Computed values

Formula & Symmetry & Case & Theory & Remark & Result \\
\hline
MgZn3O4 & Amm2 & -3% uniaxial strain along [010] & DFT-PBE & - & lowest optical phonon at the zone centre (negative if imaginary) 56.43 cm⁻¹ \\
rhombohedral N4TaV3 & No. 166 & - & PET-OMat-S (machine-learned potential) & - & volume 9.3 Å³/atom \\
tetragonal BiNbO6Sr2 & No. 87 & - & DFT-PBEsol & - & volume 14.6 Å³/atom \\
BaSc2TiO6 & Imm2 & - & DFT-PBEsol & - & calculated smallest direct gap 2.953 eV \\
monoclinic ClF2Na3 & No. 12 & - & DFT-PBE & doubtful & hole mass (harmonic mean over directions) 4.809 m_e \\
tetragonal manganese selenide & No. 119 & (110)-plane biaxial strain: +2% & DFT (LDA) & - & net moment 0.00 μB/atom \\
tetragonal CN8Si5 & No. 82 & [001] axis strained by -1.5%, remaining dimensions unchanged & DFT-PBEsol & - & mean electron mass 0.54 m_e \\
monoclinic As2I3P5 & No. 8 & - & PBE+D3(BJ) & - & energy of formation 0.01 eV/atom \\